Simulation summary

r2SCAN run on Sr2EuMgSi2O8 (P-3, No. 147) finished: formation energy from the elements = -3.23 eV atom⁻¹
r2SCANh run on ordered GaSb0.5As0.5 (Pmn21, No. 31) finished: formation energy from the elements = -0.33 eV atom⁻¹
r2SCAN run on Fe3Rh(102) slab (I4/mmm, No. 139) finished: work function = 4.06 eV
HSE06 run on Ba2RuC18H18Cl6 (P-1, No. 2) finished: calculated E_gap = 3.26 eV